* Sc5TiW2Zn4 in I4mm: r2SCAN meta-GGA (remark: doubtful: the cell and its end members may not have kept one structure) Ti3WZn2–Sc3WZn2 mixing energy (P4/mmm endmembers as reference) -17.15 meV atom⁻¹